DFT results

Compound & Symmetry & System & Method & Remark & Result \\
\hline
In$_{0.6875}$Ga$_{0.3125}$As$_{0.8125}$P$_{0.1875}$/In$_{0.4375}$Al$_{0.5625}$As$_{0.5}$P$_{0.5}$ interface on InP(001) & - & - & HSE06 + spin-orbit coupling & - & E$_{c}$(second layer) - E$_{c}$(first layer) 0.736 eV; E$_{v}$(first layer) - E$_{v}$(second layer) 0.354 eV; calculated energy gap of the first layer 0.660 eV; calculated energy gap of the second layer 1.75 eV \\
PbS(100)/KAuO$_{2}$(010) & - & - & r²SCAN+rVV10 & - & work of separation 0.301 J/m2; shortest interatomic distance across the interface 3.29 Å; interfacial dipole shift 1.08 eV \\
ZnSe(111)A/AgScSe$_{2}$(10-10), coincidence cell 2 & - & - & r²SCAN+rVV10 & - & work of separation 1.01 J/m2; shortest interatomic distance across the interface 2.38 Å; interfacial dipole shift -0.647 eV \\
amorphous SiO$_{2}$/HfO$_{2}$ interface modified by an oxide layer of 75 at.% Al and 25 at.% Lu on a cation basis & - & - & r2SCAN & a learned potential made the glass & thickness gain 2.08 Å; relative energy per cation (crystalline oxide = 0) 0.330 eV \\
NbPd$_{3}$(001)/NaCl(100), coincidence cell 2 & - & - & r²SCAN+rVV10 & - & shortest interatomic distance across the interface 2.76 Å; interfacial dipole shift 1.29 eV \\
P63/mmc MnAs(10-10) on Fm-3m CaSe(100) & - & - & r²SCAN+rVV10 & this method failed a lab check: work of separation & work of separation 0.405 J/m2 \\
PbFI on BiTeCl & - & - & HSE06 with r²SCAN's spin-orbit shift & - & calculated energy gap of the top layer 2.77 eV \\
P4mm BaTiO3(100) on I4/mmm Rb2HgO2(001) & - & - & r²SCAN+rVV10 & - & work of separation 1.71 J/m2; shortest interatomic distance across the interface 2.10 Å; interfacial dipole shift 4.63 eV \\
Hf(10-10)/NiSi(001), coincidence cell 3 & - & - & r²SCAN+rVV10 & - & work of separation 5.68 J/m2; shortest interatomic distance across the interface 2.67 Å; contact potential difference Φ(film) − Φ(substrate) -0.515 eV \\
CdCl$_{2}$(0001)/Ge(100), coincidence cell 2 & - & - & r²SCAN+rVV10 & - & work of separation 0.187 J/m2; shortest interatomic distance across the interface 3.38 Å; interfacial dipole shift -0.312 eV \\
NiAl(110)–single-layer SnSe interface & - & - & r²SCAN+rVV10 with HSE06 band edges & this method failed a lab check: a barrier's change between two contacts, against spectra & electron injection barrier 0.804 eV; hole injection barrier 0.741 eV \\
Cr1 Ta1 V1 & Imma, orthorhombic & - & r2SCAN & - & elastic shear modulus 99 GPa; E-modulus 261 GPa \\
Mg1 P1 Pd1 & F-43m, cubic & - & r2SCAN & - & total magnetic moment per atom 0.0 μB/atom \\
TiSb$_{2}$(112)/cubic ZnS(110) & - & - & r²SCAN+rVV10 & - & shortest interatomic distance across the interface 2.50 Å; interfacial dipole shift -0.301 eV \\
Zr2BeB3 & P6/mmm & partner: Mg(0001) & r2SCAN & - & work of adhesion W$_{ad}$ on Mg(0001) (r2SCAN) 3.44 J/m2; r2SCAN wetting ratio with Mg(0001) 2.82 \\
MgF$_{2}$(100)/LiRhO$_{2}$(10-14) heterojunction, coincidence cell 2 & - & - & r²SCAN+rVV10 with HSE06 band edges & - & E$_{v}$(film) - E$_{v}$(substrate) -5.12 eV; E$_{c}$(film) - E$_{c}$(substrate) 1.13 eV \\